DFT (r2SCAN) run on sodium mercury bismuth fluoride (NaHgBiF₆) [P3], neutral H interstitial, 27-site supercell finished: net spin magnetisation per cell = 1 Bohr magnetons, largest atomic spin magnetic moment = 0.319 Bohr magnetons